Computed values

Task: estimate the r2SCAN+U result for cesium thallium molybdenum fluoride (Cs2TlMo3F12) [C2/m].
Answer: conduction-band density-of-states effective mass 0.93 m0, conduction band effective density of states N_c at 300 K 2.2e+19 per cm³, energy separation to the next conduction band of the same spin 0.47 eV, ΔE from CBM to opposite-spin CBM 0.19 eV, hole eff. mass 4.3 m0 and m_dh* 3.9 m0

Q: What does DFT (r2SCAN) give for TlAsO4 [Cmcm]?
A: The conduction-band density-of-states effective mass is 0.28 m0, the conduction band effective density of states N_c at 300 K is 3.8e+18 per cm³, the energy separation between the two lowest conduction bands is 3.35 eV, the hole eff. mass is 2.1 m0, the m_dh* is 2.3 m0 and the valence band effective density of states N_v at 300 K is 8.7e+19 per cm³.

Q: What does DFT (r2SCAN) give for Cs4Rb3AgF8 [C2/m]?
A: The conduction-band density-of-states effective mass is 0.63 m0, the conduction band effective density of states N_c at 300 K is 1.3e+19 per cm³, the energy separation between the two lowest conduction bands is 1.25 eV, the hole eff. mass is 17 m0, the m_dh* is 17 m0 and the valence band effective density of states N_v at 300 K is 1.8e+21 per cm³.

Task: estimate the r2SCAN+rVV10 result for SrPbSe2 [P4/mmm].
Answer: conduction-band density-of-states effective mass 0.35 m0, conduction band effective density of states N_c at 300 K 5.1e+18 per cm³, energy separation between the two lowest conduction bands 0.31 eV, hole eff. mass 0.18 m0, m_dh* 0.28 m0 and valence band effective density of states N_v at 300 K 3.6e+18 per cm³

Q: What does r2SCAN+rVV10 give for Ag2MgGeTe4 [I-42m]?
A: The conduction-band density-of-states effective mass is 0.11 m0, the conduction band effective density of states N_c at 300 K is 9.1e+17 per cm³, the energy separation between the two lowest conduction bands is 1.45 eV, the hole eff. mass is 0.52 m0, the m_dh* is 1.1 m0 and the valence band effective density of states N_v at 300 K is 2.8e+19 per cm³.

Task: estimate the r2SCAN+U result for Fe2Ti3Nb(PO4)6 [P1].
Answer: conduction-band density-of-states effective mass 18 m0, conduction band effective density of states N_c at 300 K 2e+21 per cm³, energy separation to the next conduction band of the same spin 0.27 eV, m_dh* 11 m0, valence band effective density of states N_v at 300 K 9.7e+20 per cm³ and E(VB) − E(VB−1) in the spin channel of the valence-band maximum 0.15 eV

Task: estimate the DFT (r2SCAN) result for ZnGa2SiAs4 [I-42m].
Answer: conduction-band density-of-states effective mass 0.30 m0, conduction band effective density of states N_c at 300 K 4.1e+18 per cm³, energy separation between the two lowest conduction bands 0.27 eV, hole eff. mass 0.38 m0, m_dh* 0.64 m0 and valence band effective density of states N_v at 300 K 1.3e+19 per cm³

Task: estimate the DFT (r2SCAN) result for barium strontium iridium oxide (BaSr2IrO5) [Immm].
Answer: conduction-band density-of-states effective mass 8.7 m0, conduction band effective density of states N_c at 300 K 6.5e+20 per cm³, energy separation to the next conduction band of the same spin 0.11 eV, hole eff. mass 0.70 m0, m_dh* 5.3 m0 and valence band effective density of states N_v at 300 K 3.1e+20 per cm³

Q: What does r2SCAN+U give for CoAs2O4 [P42/m]?
A: The conduction-band density-of-states effective mass is 1.6 m0, the conduction band effective density of states N_c at 300 K is 5e+19 per cm³, the energy separation to the next conduction band of the same spin is 0.18 eV, the hole eff. mass is 14 m0, the m_dh* is 17 m0 and the valence band effective density of states N_v at 300 K is 1.8e+21 per cm³.

Q: What does r2SCAN+rVV10 give for Ag2CdSnSeS3 [Cm]?
A: The conduction-band density-of-states effective mass is 0.11 m0, the conduction band effective density of states N_c at 300 K is 9.3e+17 per cm³, the energy separation between the two lowest conduction bands is 2.16 eV, the hole eff. mass is 0.72 m0, the m_dh* is 1.2 m0 and the valence band effective density of states N_v at 300 K is 3.4e+19 per cm³.

Q: What does DFT (r2SCAN) give for Tb2SiO4Se [Pbcm]?
A: The conduction-band density-of-states effective mass is 2.9 m0, the conduction band effective density of states N_c at 300 K is 1.2e+20 per cm³, the energy separation between the two lowest conduction bands is 0.03 eV, the hole eff. mass is 0.96 m0, the m_dh* is 5.0 m0 and the valence band effective density of states N_v at 300 K is 2.8e+20 per cm³.

Task: estimate the r2SCAN+rVV10 result for Na4LiBr5 [C2/m].
Answer: conduction-band density-of-states effective mass 0.33 m0, conduction band effective density of states N_c at 300 K 4.8e+18 per cm³, energy separation between the two lowest conduction bands 2.02 eV, hole eff. mass 2.3 m0, m_dh* 5.5 m0 and valence band effective density of states N_v at 300 K 3.3e+20 per cm³

Task: estimate the r2SCAN+U+rVV10 result for nickel technetium iodide (NiTcI6) [P-31m].
Answer: conduction-band density-of-states effective mass 4.7 m0, conduction band effective density of states N_c at 300 K 2.5e+20 per cm³, energy separation to the next conduction band of the same spin 0.05 eV, hole eff. mass 1.3 m0, m_dh* 1.8 m0 and valence band effective density of states N_v at 300 K 6.3e+19 per cm³

Q: What does r2SCAN+rVV10 give for Sr2PmPaS6 [P21/c]?
A: The conduction-band density-of-states effective mass is 18 m0, the conduction band effective density of states N_c at 300 K is 1.9e+21 per cm³, the energy separation between the two lowest conduction bands is 0.00 eV, the hole eff. mass is 1.8 m0, the m_dh* is 6.0 m0 and the valence band effective density of states N_v at 300 K is 3.7e+20 per cm³.

Task: estimate the r2SCAN+rVV10 result for C22H18N4O2S2 [P-1].
Answer: conduction-band density-of-states effective mass 4.1 m0, conduction band effective density of states N_c at 300 K 2.1e+20 per cm³, energy separation between the two lowest conduction bands 0.86 eV, hole eff. mass 5.5 m0, m_dh* 10 m0 and valence band effective density of states N_v at 300 K 7.9e+20 per cm³

Q: What does r2SCAN+rVV10 give for Ba2TeSe4 [P21/m]?
A: The conduction-band density-of-states effective mass is 0.54 m0, the conduction band effective density of states N_c at 300 K is 1e+19 per cm³, the energy separation between the two lowest conduction bands is 0.39 eV, the hole eff. mass is 0.97 m0, the m_dh* is 2.3 m0 and the valence band effective density of states N_v at 300 K is 8.7e+19 per cm³.

Q: What does r2SCAN+rVV10 give for Cs2GeS4 [C2/m]?
A: The conduction-band density-of-states effective mass is 2.0 m0, the conduction band effective density of states N_c at 300 K is 7.1e+19 per cm³, the energy separation between the two lowest conduction bands is 0.14 eV, the hole eff. mass is 1.2 m0, the m_dh* is 2.4 m0 and the valence band effective density of states N_v at 300 K is 9.3e+19 per cm³.

Task: estimate the r2SCAN+rVV10 result for thallium indium tantalum chloride (Tl2InTaCl8) [P2/m].
Answer: conduction-band density-of-states effective mass 1.9 m0, conduction band effective density of states N_c at 300 K 6.5e+19 per cm³, energy separation between the two lowest conduction bands 0.00 eV, hole eff. mass 0.63 m0, m_dh* 2.1 m0 and valence band effective density of states N_v at 300 K 7.6e+19 per cm³

Task: estimate the DFT (r2SCAN) result for Sr2LaSbO6 [Fm-3m].
Answer: conduction-band density-of-states effective mass 0.38 m0, conduction band effective density of states N_c at 300 K 6e+18 per cm³, energy separation between the two lowest conduction bands 0.94 eV, hole eff. mass 2.3 m0, m_dh* 7.2 m0 and valence band effective density of states N_v at 300 K 4.8e+20 per cm³

Q: What does DFT (r2SCAN) give for RbK2AsO4 [I-42m]?
A: The conduction-band density-of-states effective mass is 0.46 m0, the conduction band effective density of states N_c at 300 K is 7.8e+18 per cm³, the energy separation between the two lowest conduction bands is 3.13 eV, the hole eff. mass is 8.3 m0, the m_dh* is 14 m0 and the valence band effective density of states N_v at 300 K is 1.3e+21 per cm³.

Task: estimate the r2SCAN+U result for MgCo5(P2O7)4 [P-1].
Answer: conduction-band density-of-states effective mass 15 m0, conduction band effective density of states N_c at 300 K 1.4e+21 per cm³, energy separation to the next conduction band of the same spin 0.35 eV, m_dh* 12 m0, valence band effective density of states N_v at 300 K 1.1e+21 per cm³ and E(VB) − E(VB−1) in the spin channel of the valence-band maximum 0.41 eV

Task: estimate the r2SCAN+rVV10 result for rubidium bismuth uranium sulfide (Rb3Bi3US8) [R-3m].
Answer: conduction-band density-of-states effective mass 4.5 m0, conduction band effective density of states N_c at 300 K 2.4e+20 per cm³, energy separation to the next conduction band of the same spin 0.00 eV, hole eff. mass 19 m0, m_dh* 9.1 m0 and valence band effective density of states N_v at 300 K 6.9e+20 per cm³

Q: What does DFT (r2SCAN) give for InF2 [C2/m]?
A: The conduction-band density-of-states effective mass is 0.58 m0, the conduction band effective density of states N_c at 300 K is 1.1e+19 per cm³, the energy separation between the two lowest conduction bands is 2.92 eV, the hole eff. mass is 2.9 m0, the m_dh* is 6.1 m0 and the valence band effective density of states N_v at 300 K is 3.8e+20 per cm³.

Task: estimate the r2SCAN+rVV10 result for gold gallium telluride (AuGa5Te8) [P-42m].
Answer: conduction-band density-of-states effective mass 0.21 m0, conduction band effective density of states N_c at 300 K 2.5e+18 per cm³, energy separation between the two lowest conduction bands 0.00 eV, hole eff. mass 0.69 m0, m_dh* 2.7 m0 and valence band effective density of states N_v at 300 K 1.1e+20 per cm³